DFT results

r2SCAN gives cleavage through a sheet of Bi on N sites in the (10-10) plane of AlN (P63mc) (wurtzite structure, 1.62 Bi per nm² or 1 per 4 primitive cells of the plane, neutral cell, cut between atomic planes 1.79 Å apart, with Al and N outermost on both sides) (remark: not checked against measurements; may depend on the slab's thickness) a change in the relaxed work of separation per Bi atom (its segregation energy from the crystal to the new surface, negative if it embrittles) of -7.93 eV, a relative change in the relaxed work of separation (from the pure crystal's) of -42.4 % and a relaxed work of separation (both faces together) of 2.79 J/m².